Simulation summary

When Hg1 Li1 Na1 Se4 Si1 (space group No. 82) is calculated with PET-OMAD-S+D3(BJ) (machine-learned potential), the volume is 24.6 A^3/atom.

When Mg2Si2P2SbAs (space group P1) is calculated with MACE-MPA-0+D3(BJ) (machine-learned potential), the VRH shear modulus G is 23.10 GPa, the E_Hill is 62.79 GPa, the max. Γ phonon freq. (computed cell) is 456.4 cm^-1, the mixing energy relative to MgSiPAs and MgSiPSb in the Cc structure is 7.353 meV/atom, the Poisson's ratio from the Hill-averaged bulk and shear moduli is 0.359 and the isotropic aggregate VP is 5.658 km/s.

We ran LDA (VWN) on Ag2 Ca1 La1 (space group No. 225) (in the CaMg2La lattice) and found that its density of electronic states g(E) within roughly 0.2 eV on either side of the Fermi level is 0.970 states/eV per atom and its Fermi velocity averaged over the Fermi surface is 3.686 10⁵ m/s.

When ordered GaAs0.5P0.5 (space group No. 115) ((2,2) superlattice) is calculated with r2SCAN, the density is 4.746 g cm⁻³, the nearest-neighbor distance averaged over all atoms is 2.399 Å, the cell parameter a is 3.930 Å, the c is 11.11 Å, the mean separation ⟨d⟩ between phosphorus and its 4 closest neighbors is 2.379 Å and the mean separation ⟨d⟩ between arsenic and its 4 closest neighbors is 2.435 Å.

When Ac2 Lu2 S1 Te5 (space group No. 8) (-2.4% (010) biaxial strain) is calculated with r2SCAN, the lowest zone-center optical phonon frequency (negative if imaginary) is 35.62 cm^-1.

We ran PBEsol on Ag1 Bi1 S4 Sn1 (space group No. 74) (remark: without LO-TO splitting) and found that its highest optical phonon frequency at Γ is 312 cm^-1.

When Co4 Hf1 Ir1 (space group No. 216) is calculated with LDA, the magnetic moment per atom is 0.99 μB/atom.

When Be1 Se1 Te3 Zn3 (space group No. 160) is calculated with PET-MAD-S 1.6+D3(BJ) (machine-learned potential), the lowest zone-center optical phonon frequency (negative if imaginary) is 39.61 cm^-1.

When Ge2Si3 (space group R3m) is calculated with HSE06, the calculated Eg is 1.06 eV.

When Sc2ZrPd3 (space group P4/mmm) is calculated with MACE-MPA-0 (machine-learned potential), the incompressibility is 109 GPa.

We ran r²SCAN+rVV10 on Ge1 Nb1 Ti1 (space group No. 189) (remark: doubtful: the average over energy may be far from the value at the Fermi level itself, and can even change the other way) and found that its density of electronic states g(E) within roughly 0.2 eV on either side of the Fermi level is 0.676 states/eV per atom.

When CuPt-ordered GaAlAs2 (space group R3m) (+0.75% biaxial strain in the (0001) plane) is calculated with GFN1-xTB (tight binding), the volume is 23.1 A^3/atom.